First-principles data

Formula  Theory  Remark  std. dev. of the (0/-2) CTL over sites bordering voids [eV]  std. dev. of the (0/-1) CTL over sites bordering voids [eV]  std. dev. of the (-1/-2) CTL over sites bordering voids [eV]
(O₂)_i in a-InGaO (In:Ga = 1:5)  DFT-r2SCAN  a learned potential made the glass; not checked against measurements, and a related check on crystals missed  0.12  0.28  0.14